1. trigonal Mo4Nb2W3 (P-3m1, trigonal), under biaxial strain of +0.5% in the (0001) plane: r²SCAN+SOC DOS near EF (about ±0.2 eV) 0.433 states/eV per atom
2. YRhNi (Imma): HSE DOS near EF (about ±0.2 eV) 0.707 states/eV per atom
3. orthorhombic Al3InN3P (Amm2, orthorhombic), at the lattice parameters of GaAl3N3P: DFT-LDA DOS near EF (about ±0.2 eV) 0.094 states/eV per atom
4. hexagonal CaMg6Y (P-6m2, hexagonal): AM05 DOS near EF (about ±0.2 eV) 0.774 states/eV per atom